Simulation summary

NiGeO2 [P1], at 4 GPa
functional: SOGGA11-X
remark: doubtful
computed band gap: 2.1 eV

ScCuP2Se6 [P-31c], on the lattice of ScAgP2Se6
functional: HSE06+D3(BJ)
computed band gap: 1.8 eV

WTa₃Co₇Cu [P3m1, no. 156]
functional: DFT-r2SCAN
computed band gap: 0.0 eV

SC16 GaAs [Pa-3]
functional: r2SCANh
computed band gap: 0.2 eV
measured: GaAs (F-43m): band gap 1.42 eV (300 K, bulk)